Computed values

With PBEsol on r²SCAN+rVV10 geometries, we obtain for substitutional N_O defect at the (100) 180° domain wall of Pca2_1 HfO2 (with the tetragonal pattern reversed and the polar layers in register, charge -1, defect at (0.25, 0.75, 0.25) of the non-polar parent's cell, 3-fold O site, one defect per 51 Å² of wall, wall moving with oxygen crossing the cation plane) (remark: not checked against measurements; uncorrected for its images' field, which can attract the wall) a barrier for the wall to step through the defect (easier direction) of 0.061 eV, a barrier for the wall to step through the defect (harder direction) of 0.249 eV, a highest overall climb for the wall to pass the defect (easier direction) of 0.185 eV and a highest overall climb for the wall to pass the defect (harder direction) of 0.249 eV.
With r²SCAN+rVV10//rev-vdW-DF2, we obtain for the Al(CH3CH(CH2)CH3)Cl surface species on RuAl(100) cut so that Al forms the outermost layer (remark: the same calculation in rev-vdW-DF2 missed its lab check) a formation energy (against Al(s), CH4(g), HCl(g) and H2(g)) of 0.75 eV.
Calculations on interstitial F in a stack of monoclinic HfO2(001) between Ti3AlC(001) electrodes (4.1 Å inside the electrode from interface 1, 7.5×10¹³ per cm²) with HSE06 (remark: one site in one model; run without spin) yield a Bader charge of the F atom of -1.02 e.
Calculations on a C atom (bonded to H, 2 C and Mg; one of 7 alike) of intact adsorbed MgCp2 on Si(100)-(2×1), with one NH2 and one H on each dimer, and every NH2 on the same side of the row (coverage 0.85 per nm²) with r²SCAN ΔSCF on r²SCAN+rVV10 geometries (remark: its lab check passed, but had no case like this; partly dissociated, with a bond stretched by over 18%) yield a core-level C 1s binding energy (from the vacuum level of the adsorbate-free surface, calibrated to one measured line) of 287.62 eV.
Calculations on a free pair of neutral helium and tantalum atoms (lowest electronic state found, relative to the separate atoms) with scalar-relativistic r²SCAN (remark: not checked against measurements; lacks spin-orbit coupling, which matters here) yield an interaction energy (3.25 Å apart) of 0.053 eV.
Calculations on Si-adsorbed δ-Ni2Si(100) (Ni termination, axis order b < a < c) (1.05 nm² cell) with rev-vdW-DF2 yield a work function (1.0 per nm²) of 5.02 eV, a mean Bader charge per adsorbate (1.0 per nm²) of 0.18 e, a work function (3.8 per nm²) of 5.05 eV, a mean Bader charge per adsorbate (3.8 per nm²) of 0.22 e, a work function (7.6 per nm²) of 4.84 eV and a mean Bader charge per adsorbate (7.6 per nm²) of 0.27 e.
Calculations on electron-impact ion-pair formation from gas-phase NbCl5(OH2) producing NbCl5⁻ and H2O⁺ with r²SCAN-D4//ωB97X-D3(BJ) (remark: not checked against measurements) yield a thermochemical threshold energy at 0 K of 10.04 eV.
Calculations on the reaction AcOH → OAc* + H* (by O-H scission; AcOH = acetic acid) on amorphous HfO2 with 6.7 OH/nm² (1.19 nm² cell, gas at 10 Pa) with transition-state theory on ωB97M-V//r²SCAN+rVV10 (remark: r2SCAN+rVV10 missed its lab check on sticking probabilities; no saddle was found; one patch of a glass that a learned potential made; other bonds change too; the product can fall back, so it assumes a further step that takes 1 s) yield a log10 of the net rate per site in s⁻¹, ignoring competing reactions (150 °C) of 3.7, a log10 of the net rate per site in s⁻¹, ignoring competing reactions (250 °C) of 0.4, a log10 of the net rate per site in s⁻¹, ignoring competing reactions (350 °C) of -1.8 and a log10 of the net rate per site in s⁻¹, ignoring competing reactions (450 °C) of -3.3.
Calculations on the reaction Sc(OCH3)* + 2 F* → Sc vacancy + ScF2(OCH3)(g) at a top Sc atom (originally bonded to 5 F) on 5-coordinated surface site of ScF3 (100) (1.62 nm² cell) with r²SCAN+rVV10 (remark: not checked against measurements; the vacancy's form may be peculiar to r2SCAN+rVV10) yield a desorption energy of the etch product of 5.59 eV.
With ωB97X-D3(BJ), we obtain for the gas-phase addition reaction of WOF4 with SiH2Cl2 giving W(SiH2ClO)ClF4 an activation entropy at 298 K and 1 bar (from separated reactants, singlet path) of -173.6 J/(mol K) and a zero-point contribution to the activation enthalpy (from separated reactants, singlet path) of 4.1 kJ/mol.
With RPBE//r²SCAN+rVV10, we obtain for an inhibitor layer of 3-hexyne (bound by hexyne → C6H9* + ½ H2) on clean (0001) facet of Co (1.47 nm² cell) (remark: r2SCAN+rVV10 missed its lab check on layers' densities and losses) a saturation coverage (until sites run out or further molecules gain over 2.0 eV less than the first) of 2.7 molecules per nm².
Calculations on silicon-doped tetragonal-phase HfO2 (P42/nmc), doping level 6.25% of cation sites (clamped to the polar phase's (001) plane at -2% biaxial strain, in its own lowest orientation, one quasi-random Hf30Si2O64 cell) with LDA (remark: not checked against measurements; the tetragonal cell is distorted, and is tetragonal only on average) yield a calculated band gap (counting any defect levels) of 4.33 eV.
Calculations on gaseous NH2CH2CH2 with ωB97M-V//ωB97X-D3(BJ) (remark: not checked against measurements) yield an adiabatic ionization energy (the cation is rearranged) of 5.17 eV.
Calculations on an N atom (in Cl4H2NSi2; bonded to 2 H and Si; donating an H bond to N) of the adsorbed product of the step N-Si(SiCl3)Cl2* + NH3 → N-Si(SiCl3)Cl(NH2)* + HCl (earlier: Si2Cl6 binds at N-H and loses Cl as HCl; SiCl3 = trichlorosilyl) on β-Si3N4(0001) with 6.0 NH2 and 6.0 NH per nm² (coverage 0.67 per nm²) with HSE06 ΔSCF on r²SCAN+rVV10 geometries (remark: not checked against measurements; the product may have lower forms) yield a core-level N 1s binding-energy shift (relative to N bonded to 3 H in gaseous NH3) of -3.03 eV.
With HSE06-D3(BJ)//r²SCAN+rVV10, we obtain for HfCl4 adsorbed on a full inhibitor layer of HCOOH (bound by HCOOH + OH* → CHO2* + H2O; 4.1 per nm²) on amorphous SiO2 with 4.1 OH/nm² (1.45 nm² cell) (remark: not checked against measurements; one patch of a glass that a learned potential made; the slab has a lower form) a molecular adsorption energy (negative if bound) of -1.29 eV.
Calculations on the layered Ruddlesden-Popper perovskite Ba3Ti2O7 ((001) film at +2% biaxial strain, space group Fmm2, the ideal Ruddlesden-Popper cell's axes a ≤ b) with PBEsol (remark: not checked against measurements; the cell is polar, so this may be a frozen ferroelectric's response) yield an ionic polarization from formal charges of 21.2 μC/cm².
Calculations on the transition state of the gas-phase oxidative addition Mo(CH2CHCH2)Cp(CO) + H2 → MoH2(CH2CHCH2)Cp(CO) (singlet path, step 2 of 2) with ωB97X-D3(BJ) yield a magnitude of the imaginary frequency of 509 cm-1 and a total Hirshfeld charge on the first reactant's atoms of 0.06 e.
With PBEsol + Boltzmann transport with a constant relaxation time, we obtain for rhodium molybdenum oxide (Rh2MoO6) [P42/mnm] (r2SCAN structure) (remark: the same calculation in r2SCAN missed its lab check on Hall coefficients for a constant mean free path; it has a gap, or nearly one, in some functional, so may be no metal; the mean Hall coefficient's sign depends on the scattering that is assumed) an ordinary weak-field Hall coefficient at 295 K (negative if electron-like) (field along a) of -0.830 ×10⁻¹⁰ m³/C, an ordinary weak-field Hall coefficient at 295 K (negative if electron-like) (field along c) of 0.864 ×10⁻¹⁰ m³/C and an ordinary weak-field Hall coefficient at 295 K (negative if electron-like) (averaged over directions) of -0.265 ×10⁻¹⁰ m³/C.
With ωB97M-V//ωB97X-D3(BJ), we obtain for gaseous Mo(cod)⁺ (cation of: (1,5-cyclooctadiene)molybdenum) (remark: a ground state's spin is unsure) a ground-state spin multiplicity of 4.
Calculations on the gas-phase dissociative electron attachment e⁻ + ReO2Cl3 → ReO2Cl2 + Cl⁻ with PBE0-D3(BJ)//ωB97X-D3(BJ) (remark: not checked against measurements) yield a thermochemical threshold energy at 0 K of -1.55 eV.
With HSE06 on r²SCAN geometries, we obtain for an In atom (bonded to 6 O; 3.65 Å from the defect) at an O vacancy (charge 0; the missing O was bonded to 2 In and 1 Ga; nearest metals In at 1.7 Å, In at 2.1 Å, Ga at 2.4 Å, Ga at 3.1 Å and Ga at 3.4 Å) in InGaZnO4 quenched into the amorphous state at 270 K ps⁻¹ (remark: such values missed their lab check, which had only other elements; a learned potential made the glass; the structure isn't a minimum in HSE06) a quadrupole coupling C_Q of ¹¹⁵In of -190 MHz.
With r²SCAN + a Boltzmann size-effect model, we obtain for NiAs-type SnIr ((11-20) top surface, current in that plane and perpendicular to [0001], single crystal with fully diffuse surfaces) (remark: not checked against measurements; its bulk resistivity comes from a calculation that missed its lab check) a square-wire resistivity at 295 K (5 nm wide) of 26.9 μΩ cm, a square-wire resistivity at 295 K (10 nm wide) of 17.2 μΩ cm and a square-wire resistivity at 295 K (20 nm wide) of 12.4 μΩ cm.
Calculations on a free-standing 1.07 nm thick (001) film of TiSi2 [Fddd] (with a the shortest axis and c the longest, 5 atomic layers) with RPBE on rescaled r²SCAN geometries (remark: not checked against measurements) yield an excess energy over the bulk crystal (0 K) of 0.293 eV/atom and an excess energy per nominal surface area (0 K) of 1.75 J/m².
Calculations on monoclinic Hf0.5Zr0.5O2, space group P21/c, doped with manganese (6.25% of cation sites) and containing 3.12% compensating oxygen vacancies (stress-free, one quasi-random Hf15Zr15Mn2O62 cell) with r²SCAN+rVV10 (remark: not checked against measurements) yield a mean optical permittivity of 4.69.